First-principles data

[HSE06 on r²SCAN geometries] low-density a-InGaZnO₄ model with ρ = 5.24 g·cm⁻³, O atom (bonded to 3 In and 1 Ga; 2.37 Å from the defect) at an O vacancy (charge +2; the missing O was bonded to 2 In and 1 Ga; nearest metals In at 2.4 Å, Ga at 2.5 Å, In at 2.6 Å, Ga at 3.2 Å and In at 3.4 Å) (remark: such values missed their lab check; a learned potential made the glass): oxygen-17 quadrupolar coupling C_Q = 0.76 MHz
[LAK on r²SCAN geometries] amorphous In-Ga-Zn oxide (In:Ga:Zn = 1:1:2), O atom (bonded to 1 In, 1 Ga and 2 Zn; 3.06 Å from the defect) at an O vacancy (charge 0; the missing O was bonded to 2 In and 2 Zn; nearest metals Zn at 1.7 Å, In at 2.2 Å, In at 2.6 Å, Zn at 3.0 Å and Ga at 3.1 Å) (remark: such values missed their lab check; a learned potential made the glass): oxygen-17 quadrupolar coupling C_Q = 3.58 MHz
[HSE06 on r²SCAN geometries] a-In–Ga–Zn–O with cation ratio In:Ga:Zn = 1:2:1, O atom (bonded to 1 In, 1 Ga and 1 Zn; 3.37 Å from the defect) at an O vacancy holding one H (charge -1; as H on metal; the missing O was bonded to 1 In, 2 Ga and 1 Zn; nearest metals Ga at 1.6 Å, In at 1.8 Å, Ga at 2.1 Å, Zn at 2.6 Å and Zn at 3.6 Å) (remark: such values missed their lab check; a learned potential made the glass; metals trap two of the electrons, and in HSE06 such forms are almost never as stable as charge +1): oxygen-17 quadrupolar coupling C_Q = 4.93 MHz